Q: What does DFT-PBEsol give for the (101) surface of Zr2Fe (space group I4/mcm) (slab thickness = 6.3 Å)?
A: The density of states within about 0.2 eV of the Fermi energy is 1.336 states/eV per atom.

Task: estimate the DFT-r2SCAN result for a neutral Sb vacancy in BSb (space group F-43m) (32-atom cell).
Answer: total spin magnetic moment of the cell 1 Bohr magnetons and largest on-site spin moment 0.128 Bohr magnetons